{"formula": "W2S3Se", "sg": "P3m1", "case": "neutral S on the W site (S_{W}) (next to 6 S), simulation box of 24 atoms", "xc": "PBE+D3(BJ)", "remark": "doubtful: the moment doesn't fit the electron count, so bands are partly filled on this k-mesh", "total spin moment ms of the cell [Bohr magnetons]": 0.823, "max. atomic spin moment ms [Bohr magnetons]": 0.114}
{"formula": "lanthanum oxyselenide (La2O2Se)", "sg": "P-3m1", "case": "Hf-for-La substitution (Hf_{La}), 1/12 substitution", "xc": "DFT (r2SCAN)", "remark": "doubtful", "total spin moment ms of the cell [Bohr magnetons]": 0.001, "max. atomic spin moment ms [Bohr magnetons]": 0.000}
{"formula": "BN", "sg": "P-6m2", "case": "neutral B interstitial, 48-atom cell", "xc": "optB86b-vdW", "total spin moment ms of the cell [Bohr magnetons]": 1, "max. atomic spin moment ms [Bohr magnetons]": 0.268}
{"formula": "Sn3GeO8", "sg": "Immm", "case": "neutral Sn vacancy (site 2 of 2), 24-atom cell", "xc": "PBE+D3", "total spin moment ms of the cell [Bohr magnetons]": 4, "max. atomic spin moment ms [Bohr magnetons]": 0.592}
{"formula": "strontium lanthanum aluminate (SrLaAlO4)", "sg": "I4mm", "case": "Br-for-O substitution (Br_{O}) (site 2 of 3), 1/20 substitution", "xc": "DFT-PBEsol", "remark": "doubtful", "total spin moment ms of the cell [Bohr magnetons]": 0.105, "max. atomic spin moment ms [Bohr magnetons]": 0.006}
{"formula": "aluminum fluoride (AlF3)", "sg": "Cmcm", "case": "neutral missing F atom (V_{F}) (site 4 of 4), simulation box of 24 atoms", "xc": "DFT-PBE", "total spin moment ms of the cell [Bohr magnetons]": 1, "max. atomic spin moment ms [Bohr magnetons]": 0.100}
{"formula": "TiSiC2", "sg": "P63mc", "case": "As-for-C substitution (As_{C}) (next to 1 Si and 3 Ti), 1/16 substitution", "xc": "DFT-PBEsol", "remark": "doubtful: the moment doesn't fit the electron count, so bands are partly filled on this k-mesh", "total spin moment ms of the cell [Bohr magnetons]": 0.875, "max. atomic spin moment ms [Bohr magnetons]": 0.088}
{"formula": "Li5NCl2", "sg": "R-3m", "case": "O substituting for N, 1 in 4", "xc": "SCAN", "remark": "doubtful", "total spin moment ms of the cell [Bohr magnetons]": 0.482, "max. atomic spin moment ms [Bohr magnetons]": 0.010}
{"formula": "InAlO3", "sg": "R3c", "case": "Cd-for-In substitution (Cd_{In}), 1/8 substitution", "xc": "DFT (LDA)", "remark": "doubtful: the moment doesn't fit the electron count, so bands are partly filled on this k-mesh", "total spin moment ms of the cell [Bohr magnetons]": 0.836, "max. atomic spin moment ms [Bohr magnetons]": 0.068}
{"formula": "KLaO2", "sg": "R-3m", "case": "neutral La vacancy, 28-atom cell", "xc": "DFT-PBEsol", "total spin moment ms of the cell [Bohr magnetons]": 3, "max. atomic spin moment ms [Bohr magnetons]": 0.222}
{"formula": "In4Te2SeS", "sg": "P3m1", "case": "Sb-for-Se substitution (Sb_{Se}), 1/4 substitution", "xc": "DFT (LDA)", "remark": "doubtful", "total spin moment ms of the cell [Bohr magnetons]": 0.000, "max. atomic spin moment ms [Bohr magnetons]": 0.000}
{"formula": "lead selenide (PbSe)", "sg": "Cmcm", "case": "As-for-Se substitution (As_{Se}), 1/12 substitution", "xc": "rev-vdW-DF2", "remark": "doubtful", "total spin moment ms of the cell [Bohr magnetons]": 0.233, "max. atomic spin moment ms [Bohr magnetons]": 0.043}
{"formula": "wurtzite AlAs", "sg": "P63mc", "case": "neutral Al vacancy, 72-atom cell", "xc": "DFT (r2SCAN)", "remark": "doubtful: the moment doesn't fit the electron count, so bands are partly filled on this k-mesh", "total spin moment ms of the cell [Bohr magnetons]": 1.5, "max. atomic spin moment ms [Bohr magnetons]": 0.290}
{"formula": "open-framework silicon (Si24)", "case": "neutral single vacancy (V_{Si}) (site 1 of 3), simulation box of 36 atoms", "xc": "DFT (LDA)", "remark": "doubtful: the moment doesn't fit the electron count, so bands are partly filled on this k-mesh", "total spin moment ms of the cell [Bohr magnetons]": 0.683, "max. atomic spin moment ms [Bohr magnetons]": 0.433}
{"formula": "InGaAl2O6", "sg": "R3", "case": "neutral missing Al atom (V_{Al}) (site 1 of 2), simulation box of 40 atoms", "xc": "DFT (r2SCAN)", "total spin moment ms of the cell [Bohr magnetons]": 2.999, "max. atomic spin moment ms [Bohr magnetons]": 0.456}
{"formula": "Ge3Si3N8", "sg": "Pm", "case": "neutral missing Si atom (V_{Si}) (site 2 of 3), simulation box of 42 atoms", "xc": "WC", "total spin moment ms of the cell [Bohr magnetons]": 4, "max. atomic spin moment ms [Bohr magnetons]": 0.885}
{"formula": "MgCdZn4O6", "sg": "Pmm2", "case": "Mn substituting for Zn (site 2 of 2), 1 in 8", "xc": "DFT-PBE", "total spin moment ms of the cell [Bohr magnetons]": 4.938, "max. atomic spin moment ms [Bohr magnetons]": 4.595}
{"formula": "carbon (C)", "sg": "C2/m", "case": "neutral single vacancy (V_{C}) (site 2 of 2), simulation box of 36 atoms", "xc": "rev-vdW-DF2", "remark": "doubtful: the moment doesn't fit the electron count, so bands are partly filled on this k-mesh", "total spin moment ms of the cell [Bohr magnetons]": 0.869, "max. atomic spin moment ms [Bohr magnetons]": 0.138}
{"formula": "CrPS4", "sg": "C2/m", "case": "neutral Cr vacancy, 36-atom cell", "xc": "LDA+U", "total spin moment ms of the cell [Bohr magnetons]": 12.01, "max. atomic spin moment ms [Bohr magnetons]": 3.150}
{"formula": "CsGaS2-mC16", "sg": "C2/c", "case": "neutral missing Cs atom (V_{Cs}), simulation box of 32 atoms", "xc": "DFT-PBE", "remark": "doubtful", "total spin moment ms of the cell [Bohr magnetons]": 0.354, "max. atomic spin moment ms [Bohr magnetons]": 0.029}
{"formula": "M'-YTaO4", "sg": "P2/c", "case": "neutral Ta vacancy, 24-atom cell", "xc": "DFT-PBE", "total spin moment ms of the cell [Bohr magnetons]": 5, "max. atomic spin moment ms [Bohr magnetons]": 0.887}
{"formula": "perovskite potassium tantalate", "case": "N-for-O substitution (N_{O}), 1/24 substitution", "xc": "DFT-PBEsol", "total spin moment ms of the cell [Bohr magnetons]": 0.999, "max. atomic spin moment ms [Bohr magnetons]": 0.441}
{"formula": "In2AsP", "sg": "P-4m2", "case": "neutral In vacancy, 32-atom cell", "xc": "DFT-PBEsol", "remark": "doubtful: the moment doesn't fit the electron count, so bands are partly filled on this k-mesh", "total spin moment ms of the cell [Bohr magnetons]": 0.895, "max. atomic spin moment ms [Bohr magnetons]": 0.086}
{"formula": "FeNiHf2O6", "sg": "R3", "case": "Ga-for-Hf substitution (Ga_{Hf}) (site 1 of 2), 12.5% Ga substitution", "xc": "DFT-PBEsol", "total spin moment ms of the cell [Bohr magnetons]": 25, "max. atomic spin moment ms [Bohr magnetons]": 3.772}
{"formula": "GaAlO3", "sg": "R3c", "case": "Pb-for-Ga substitution (Pb_{Ga}), 1/8 substitution", "xc": "DFT-PBE", "total spin moment ms of the cell [Bohr magnetons]": 0.924, "max. atomic spin moment ms [Bohr magnetons]": 0.240}
{"formula": "15R-zinc monosulfide", "case": "boron dopant on a zinc site (site 3 of 5), 20% B-doped", "xc": "DFT-PBEsol", "remark": "doubtful", "total spin moment ms of the cell [Bohr magnetons]": 0.313, "max. atomic spin moment ms [Bohr magnetons]": 0.114}
{"formula": "CdZnNbVO7", "sg": "P1", "case": "Bi-for-Cd substitution (Bi_{Cd}), 1/4 substitution", "xc": "DFT (r2SCAN)", "total spin moment ms of the cell [Bohr magnetons]": 1, "max. atomic spin moment ms [Bohr magnetons]": 0.390}
{"formula": "InGa4AlSb6", "sg": "P3m1", "case": "Hg-for-Ga substitution (Hg_{Ga}) (site 2 of 4), 1/12 substitution", "xc": "r2SCAN+rVV10", "remark": "doubtful", "total spin moment ms of the cell [Bohr magnetons]": 0.000, "max. atomic spin moment ms [Bohr magnetons]": 0.000}
{"formula": "Pb3ZrTi2O9", "sg": "P4mm", "case": "neutral missing Ti atom (V_{Ti}) (site 2 of 2), simulation box of 30 atoms", "xc": "r2SCAN+rVV10", "remark": "doubtful: the moment doesn't fit the electron count, so bands are partly filled on this k-mesh", "total spin moment ms of the cell [Bohr magnetons]": 1.16, "max. atomic spin moment ms [Bohr magnetons]": 0.684}
{"formula": "w-aluminum nitride", "case": "neutral missing N atom (V_{N}), 48-atom simulation cell, +2.4% equibiaxial strain parallel to (0001)", "xc": "PBE+D3(BJ)", "total spin moment ms of the cell [Bohr magnetons]": 0.999, "max. atomic spin moment ms [Bohr magnetons]": 0.046}
{"formula": "monoclinic HfO2", "sg": "P21/c", "case": "N substituting for O (4-fold site), 6.25% N", "xc": "SCAN", "total spin moment ms of the cell [Bohr magnetons]": 1, "max. atomic spin moment ms [Bohr magnetons]": 0.491}
{"formula": "Sc3Al2N5", "sg": "R-3m", "case": "neutral Sc vacancy (site 2 of 2), 40-atom cell", "xc": "AM05", "total spin moment ms of the cell [Bohr magnetons]": 1.09, "max. atomic spin moment ms [Bohr magnetons]": 0.199}